DFT results

unimolecular decomposition of CrO2Br2(g) to CrOBr2(g) and O(g)
functional: r2SCAN-D4//ωB97X-D3(BJ)
remark: not checked against measurements; the double hybrid and the other functionals disagree
bond dissociation energy at 0 K: 4.73 eV

isolated neutral Lu–Ir atom pair, lowest-lying state found, central collision (b = 0), energy in the centre-of-mass frame
functional: scalar-relativistic MP2
remark: not checked against measurements; lacks spin-orbit coupling, which matters here; far from CCSD(T), as second order isn't enough
distance of closest approach (at 1 eV): 1.667 Å
distance of closest approach (at 3 eV): 1.632 Å

an isolated pair of neutral Ca and W atoms, lowest electronic state found, the interaction energy over the bare nuclei's repulsion
functional: scalar-relativistic r2SCAN
remark: not checked against measurements
screening function (0.7 Å apart): 0.0204
screening function (0.8 Å apart): 0.0139
screening function (0.9 Å apart): 0.00951

bare MgO(100), etch step PF3(g) → F (on 2 Mg) + PF2 (on 2 Mg and 1 O) (PF3 breaking its P-F bond), 1.41 nm² cell
functional: HSE06-D3(BJ)//r2SCAN+rVV10
remark: the product is barely a minimum
calculated gap of the thin slab with its surface states (with the products adsorbed): 4.81 eV

coherent, periodic multilayer of rock-salt-type MgO and BeO with layers parallel to (001), 4 and 2 cation planes in turn, stress-free, space group Pmn21, pseudocubic axes a ≤ b
functional: PBEsol on r2SCAN+rVV10 geometries
remark: not checked against measurements; the rock-salt cell is probably only metastable
mean Born effective charge of Mg along a: 1.99 e
mean Born effective charge of Mg along b: 1.99 e
mean Born effective charge of Mg along c: 1.97 e
mean Born effective charge of Be along a: 1.85 e
mean Born effective charge of Be along b: 1.85 e
mean Born effective charge of Be along c: 2.04 e

polar orthorhombic (Pca21) Hf0.5Zr0.5O2 with Al on 18.8% of the cation sites and compensating vacancies on 4.69% of the O sites, stress-free, one quasi-random Hf13Zr13Al6O61 cell, single domain, axis 1 the long one and 3 along the polarization as counted from fluorite
functional: PBEsol
remark: not checked against measurements
elastic constant C11: 303 GPa
elastic constant C22: 323 GPa
elastic constant C33: 305 GPa
elastic constant C23: 108 GPa
elastic constant C13: 87 GPa
elastic constant C12: 117 GPa

originally adsorbate-free bixbyite In2O3(111) following oxygen-to-fluorine exchange (6.8 O removed per nm², 2 F added per O removed), reaction O(surface) + 2 HF(g) → 2 F(surface) + H2O(g), surface area of 1.78 nm² per cell
functional: rev-vdW-DF2//r2SCAN+rVV10
remark: not checked against measurements; a rebuilt layer, which a real surface needn't reach
mean reaction energy (from zero up to this coverage): -1.34 eV
mean reaction energy (from 5.1 per nm² up to this coverage): -1.17 eV

bare W(110) surface, Si atom (in C5H15N2Si; bonded to 2 N and C, and to 2 W of the surface) of reacted SiMe2(NMe2)2 (split into C5H15N2Si (on W) and CH3 (on W)), surface coverage 0.88 nm⁻²
functional: r2SCAN ΔSCF on r2SCAN+rVV10 geometries
remark: its lab check passed, but had no case like this; other products may be lower
core-level Si 2p3/2 binding energy (from the Fermi level, calibrated to one measured line): 100.20 eV

conversion of adsorbed AlCl2 and adsorbed CoCl2 into adsorbed AlCl3 and adsorbed CoCl on Al/Co-terminated CoAl(110)
functional: harmonic transition-state theory on optB88-vdW//rev-vdW-DF2
remark: the same calculation in rev-vdW-DF2 missed its lab check on barriers; the program warned about an electronic state; only an estimate, as no saddle converged
log10 of the forward rate constant in s⁻¹ (200 °C, per site at unit coverages): 12.0
log10 of the forward rate constant in s⁻¹ (300 °C, per site at unit coverages): 12.2
log10 of the forward rate constant in s⁻¹ (400 °C, per site at unit coverages): 12.3
log10 of the backward rate constant in s⁻¹ (300 °C, per site at unit coverages): 9.5

ruthenium (Ru) in P6_3/mmc, Au impurity on the (0001) surface, unreconstructed vicinal (01-19) surface, close-packed B steps (triangular microfacet) alternating with A steps, mean terrace width 10.5 Å, Au substituting for a surface Ru atom at the terrace center, one Au per 8.1 Å of step length
functional: PBEsol
height above the unrelaxed terrace: 0.23 Å
shortest Au-Ru distance: 2.76 Å

C2/m β-Ga2O3 with 2.78% F-for-O substitution (1.6×10²¹ dopants per cm³), periodic neutral impurity centers of Cs symmetry, first shell of 3 Ga with 1 in tetrahedral coordination, pristine r2SCAN lattice vectors, non-SOC calculation
functional: TASK on r2SCAN geometries
remark: not checked against measurements; another form is close in energy, and other methods may prefer it
shift of the valence band edge on doping (aligned at the host's cores): -0.048 eV
spectral weight kept by the valence band edge: 93 %
share of the valence band edge on F: 0.1 %
shift of the conduction band edge on doping (aligned at the host's cores): -0.166 eV
spectral weight kept by the conduction band edge: 99 %
share of the conduction band edge on F: 0.8 %

displacement of 2 H2O from aqueous [Bi(H2O)8]³⁺ by one C2H7NO to form [Bi(C2H8NO)(OH)(H2O)5]³⁺, ligand, in any protonation state: ethanolamine
functional: r2SCAN-D4/SMD//B3LYP-D4 with no outer waters
remark: the same calculation in ωB97M-V/SMD missed its lab check; the method's mean absolute error on like measurements is 8.8 log units
log10 of the binding constant at 25 °C: 6.7

pristine Mo(110), band of the twist of NH2 bonded to two Mo (one mode per cell) at the reacting site after the step NH3 → NH2* + H* (NH3 dissociates at a bond to H), in-plane cell area of 1.1 nm²
functional: PBEsol
remark: such values missed their lab check in r2SCAN+rVV10; the product may have lower forms
harmonic wavenumber: 632 cm-1

Ru(C5H5)2 adsorbed on the clean Pd(111) surface, adsorbed as the whole molecule, 0.95 per square nanometre
functional: vdW-DF2
remark: the same calculation in r2SCAN+rVV10 missed its lab check
adsorption energy (negative if bound): -0.64 eV

the gas-phase reaction Hf(N(CH3)2)3Cp → HfH(N(CH3)2)2Cp + CH3NCH2
functional: rev-vdW-DF2//PBE0-D3(BJ)
remark: the same calculation in ωB97M-V missed its lab check on main-group barriers
activation enthalpy at 298 K (one step): 181.6 kJ/mol

LuAg2 in I4/mmm
functional: r²SCAN
lattice constant a: 3.634 Å
lattice constant c: 9.112 Å
observed: a = 3.628, c = 9.113 Å (MoSi2 type)